Formula & Symmetry & Case & Method & Remark & Result & experiment \\
\hline
trigonal Al$_{3}$CuNi & P3m1, no. 156 & - & WC & - & density of states within about 0.2 eV of the Fermi level 0.198 states/eV per atom & - \\
titanium nitride & - & ε$_{biax}$ = +1% in the (110) plane, all other strains zero & DFT (PBEsol) & - & density of states within about 0.2 eV of the Fermi level 0.415 states/eV per atom; mean Fermi velocity 7.127 10⁵ m/s; Drude plasma energy (mean over directions) 7.777 eV; resistivity times mean free path, ρλ (mean over directions) 6.046 10⁻¹⁶ Ω m²; energy relative to the unstrained cell 4.099 meV/atom; mean in-plane stress, positive in tension 6.917 GPa & unstrained TiN (Fm-3m): plasma energy 7 eV \\
cubic Ti$_{2}$Co & Fm$\bar{3}$m, no. 225 & - & DFT (PBEsol) & - & density of states within about 0.2 eV of the Fermi level 0.961 states/eV per atom; mean Fermi velocity 2.781 10⁵ m/s & - \\
hexagonal Ga$_{2}$La & P6/mmm, no. 191 & - & PW91 & - & density of states within about 0.2 eV of the Fermi level 0.539 states/eV per atom; mean Fermi velocity 4.670 10⁵ m/s & - \\
Ti & P6/mmm & at 12 GPa & LAK & doubtful: the average over energy may be far from the value at the Fermi level itself, and can even change the other way & density of states within about 0.2 eV of the Fermi level 0.656 states/eV per atom & - \\
W3Nb2 & R-3m & - & optB88-vdW & - & density of states within about 0.2 eV of the Fermi level 0.477 states/eV per atom & - \\
Ti2HfCN2 & I4/mmm & - & DFT (LDA) & - & density of states within about 0.2 eV of the Fermi level 0.357 states/eV per atom & - \\
tetragonal NbSiC$_{2}$ & P$\bar{4}$m2, no. 115 & - & DFT (PBEsol) & - & density of states within about 0.2 eV of the Fermi level 0.638 states/eV per atom; mean Fermi velocity 3.546 10⁵ m/s; shear modulus (Hill average) 40.02 GPa; Young's modulus (Hill average) 112.5 GPa; elastic constant C11 339.2 GPa; elastic constant C12 87.33 GPa & - \\
RhAl3 & Pm-3m & - & rev-vdW-DF2 & - & density of states within about 0.2 eV of the Fermi level 0.314 states/eV per atom & - \\
AlCoCu2 & P4mm & - & DFT (LDA) & - & density of states within about 0.2 eV of the Fermi level 0.542 states/eV per atom; mean Fermi velocity 3.380 10⁵ m/s; largest spin moment on one atom 0.044 μB & - \\
cubic AuAg$_{2}$Ge & F$\bar{4}$3m, no. 216 & - & DFT (r2SCAN) & - & density of states within about 0.2 eV of the Fermi level 0.199 states/eV per atom; mean Fermi velocity 10.23 10⁵ m/s & - \\
ruthenium & - & P = 1.5 GPa & SCAN & - & density of states within about 0.2 eV of the Fermi level 0.719 states/eV per atom; mean Fermi velocity 7.262 10⁵ m/s & - \\